We ran r²SCAN+rVV10 on wurtzite AlN with Sc on 50% of the cation sites, with the dopants confined to every second basal plane (stress-free, Al24Sc24N48 cell, uniform polarization reversal through the layered hexagonal structure) and found that its half the switched polarization along c is 107.3 μC/cm2, its mean displacement of the anion sublattice relative to the cation sublattice is 1.120 angstrom and its effective charge per anion over the polarisation reversal path is -2.94 e.

When a C atom (in CO2; bonded to 2 O, and to C of the surface) of reacted CO2 (turned into C2H3O2 (with CH3 from the slab, on Si)) on α-cristobalite SiO2(101) with 2.4 OSiMe3 and 2.4 OH per nm² (coverage 0.61 per nm²) is calculated with r²SCAN ΔSCF on r²SCAN+rVV10 geometries (remark: not checked against measurements; one of several forms of this termination; other products may be lower; less sure, as electrons probably drifted into a level that the hole pulls down), the ΔEB(C 1s) relative to C bound to 2 O in CO2(g) is -3.53 eV and the final-state contribution to the C 1s core-level shift relative to C bonded to 2 O in gas-phase CO2 is -2.32 eV.

When HF-promoted aqueous hydrolysis of the Si–H bond in a SiH(SiH3)2-H cluster representing silicon (associative attack at 1 molar etchant, with 3 more water molecules included explicitly) is calculated with DLPNO-CCSD(T)/CBS//B3LYP-D4 plus ωB97M-V/SMD solvation (remark: this method missed its lab check; the change with temperature is unreliable), the log10 of the per-bond transition state theory rate in s⁻¹ at 80 °C in 1 M etchant is -10.8.

When a C atom (bonded to 3 C) of intact adsorbed benzaldehyde on O-terminated TiN(111) (1 ML of O on the sites of the next N layer, with H on one third of the O atoms) (surface concentration Γ = 1.08 nm⁻²) is calculated with r²SCAN ΔSCF on r²SCAN+rVV10 geometries (remark: not checked against measurements; an idealized termination; a bond of the surface opens), the core-level C 1s binding-energy shift (relative to C bonded to 3 C in gaseous benzaldehyde, after adding the adsorbate-free surface's work function) is -2.50 eV, the initial-state part of the C 1s shift (relative to C bonded to 3 C in gaseous benzaldehyde, after adding the adsorbate-free surface's work function) is -0.81 eV and the final-state (screening) part of the C 1s shift (relative to C bonded to 3 C in gaseous benzaldehyde, after adding the adsorbate-free surface's work function) is -1.69 eV.

When anatase-phase TiO2 ((100) film at +3% biaxial strain, space group Imma, the ideal anatase cell's axes, single domain at 0 K and fixed strain) is calculated with r²SCAN+rVV10 with PBEsol's Born charges and ε∞ (remark: this method missed its lab check), the mean static dielectric constant ε0 is 65.2, the out-of-plane static dielectric constant is 45.7, the static relative permittivity along the a axis is 45.7, the static dielectric constant along b is 122 and the c-axis static dielectric constant is 27.9.

When an isolated pair of neutral Pb and Bi atoms (lowest electronic state found, relative to the separate atoms) is calculated with scalar-relativistic CCSD(T) (remark: not checked against measurements), the pair interaction energy at an interatomic distance of 0.9 Å is 723.2 eV, the pair interaction energy at an interatomic distance of 1 Å is 458.3 eV and the pair interaction energy at an interatomic distance of 1.1 Å is 293.1 eV.

When the elementary step CHCHC* + * → CHC* + CH* on Co(0001) is calculated with harmonic transition-state theory on r²SCAN+rVV10//rev-vdW-DF2 (remark: the same calculation in rev-vdW-DF2 missed its lab check on barriers; the barrier may be too low, as DFT didn't follow the whole path), the log10 of the forward rate coefficient in s⁻¹ at 200 °C is 3.8, the log10 of the forward rate coefficient in s⁻¹ at 300 °C is 5.4, the log10 of the forward rate coefficient in s⁻¹ at 400 °C is 6.6 and the log10 of the site-normalized backward rate constant in s⁻¹ at unit coverages, 300 °C is 4.5.

When an aluminum dopant on a silicon site in zircon-type hafnium orthosilicate (charge 0, spin 1/2, about Cs symmetry, nucleus: O with 1 Al at 1.82 Å and 2 Hf at 2.20 to 2.35 Å, with the most spin) is calculated with PBEsol on HSE06 geometries (remark: a lower, rearranged state exists), the a_iso(¹⁷O) is -18.5 MHz, the anisotropic ¹⁷O hyperfine coupling constant b (A∥ = a + 2b) is -70.0 MHz, the oxygen-17 quadrupole coupling constant (QCC) is -6.82 MHz and the site spin magnetisation (Voronoi-cell integration) is 0.481 electrons.

We ran r²SCAN+rVV10 on the etch step *AlF2 + *O + HF(g) + H2O(g) → *AlF2-F + *O-H + H2O(g) (HF splitting its H-F bond over AlF2 and O, with H2O as the proton's relay) on amorphous Al2O3 with 7.2 F per nm² (at a site with one Al that starts bonded to F at 1.65, F at 1.72, O at 1.79 and O at 1.82 Å, 1.11 nm² cell) (remark: one patch of a glass that a learned potential made; one site of one small amorphous model; other bonds change too; the surface is metastable, as it has a lower form) and found that its vibrational zero-point energy of the separated products relative to that of the separated reactants is 0.11 eV.

When the reaction H* + H* → H2(g) (recombinative desorption) at neighbouring atoms of two dimers in one row (Si-H and Si-H) on H-covered Si(001)-2×1, with one P atom as the first atom's partner in its dimer (no H on P, 2.36 nm² cell) is calculated with r²SCAN+rVV10 (remark: not checked against measurements), the reaction energy including product desorption is 2.33 eV, the reaction energy ΔE before by-product desorption, products adsorbed is 2.29 eV and the desorption energy E_des (gaseous product) is 0.04 eV.

We ran RPBE//r²SCAN+rVV10 on the reaction H* + Br* → HBr(g) (recombinative desorption) at neighbouring atoms of two dimers in one row (Si-H and Ge-Br) on otherwise H-saturated Si(001)(2×1) (2.36 nm² slab cell) (remark: not checked against measurements) and found that its reaction energy including product desorption is 2.41 eV.

When an In atom (bonded to 6 O; 3.00 Å from the defect) at interstitial H (charge +1; as a hydroxyl; nearest metals Zn at 2.5 Å, Zn at 2.5 Å, In at 2.7 Å, Zn at 2.7 Å and In at 3.0 Å) in a-InGaZnO (In:Ga:Zn = 2:1:3) is calculated with HSE06 on r²SCAN geometries (remark: such values missed their lab check, which had only other elements; a learned potential made the glass), the ¹¹⁵In quadrupolar coupling constant C_Q is 254 MHz.

When the reaction TiCp2* + H* → Ti(Cp)* + CpH* on Si-terminated C54-TiSi2(111) is calculated with rev-vdW-DF2 (remark: this method puts whole depositions too far uphill), the reaction energy for separately adsorbed reactants and products is -0.64 eV.

When a carbon dopant on an oxygen site in monoclinic gallia (charge +1, spin 1/2, on the O site with 3 Ga at a mean 1.87 Å, about Cs symmetry, nucleus: Ga with 5 O at 1.91 to 2.10 Å and 1 C at 2.27 Å, 2.27 Å from the atom with the most spin) is calculated with DD-PBE0 on HSE06 geometries (remark: this charge is never the stable one), the site spin magnetisation (Voronoi-cell integration) is 0.076 electrons.

We ran r²SCAN on an O atom (bonded to 2 In and 1 Zn; 3.14 Å from the defect) at an O vacancy holding one H (charge +1; as H on metal; the missing O was bonded to 2 Ga and 2 Zn; nearest metals Zn at 1.6 Å, Zn at 2.2 Å, Ga at 2.3 Å, Ga at 2.6 Å and Ga at 3.5 Å) in InGaZnO4 quenched into the amorphous state at 3 K ps⁻¹ (remark: not checked against measurements; a learned potential made the glass; without the cell's charged background, about 0.2 eV higher per unit of positive charge; with the core hole its sign may differ) and found that its initial-state O 1s core-level shift (CLS) from the mean O binding energy in the defect-free film is -0.59 eV and its initial-state O 1s core-level shift (CLS) from the same atom's binding energy in the pristine structure is -0.16 eV.

We ran transition-state theory on rev-vdW-DF2//r²SCAN+rVV10 on the reaction Ru(EtCp)2 → C14H17Ru* + H* (by C-H scission; Ru(EtCp)2 = bis(ethylcyclopentadienyl)ruthenium) at a full inhibitor layer of hexamethyldisilazane (bound by SiMe3(NHSiMe3) → Si2C6H18N* + ½ H2; 1.9 per nm²), less one molecule per cell, on Ru(0001) (clean surface) (surface cell area 1.57 nm², p = 10 Pa) (remark: not checked against measurements; a higher saddle may lie on the way; assumes that the H is carried off; other bonds change too; with estimated vibrations) and found that its base-10 logarithm of the per-site net rate in s⁻¹ at 150 °C, assuming no competing reactions is 4.2, its base-10 logarithm of the per-site net rate in s⁻¹ at 250 °C, assuming no competing reactions is 4.1 and its base-10 logarithm of the per-site net rate in s⁻¹ at 350 °C, assuming no competing reactions is 4.1.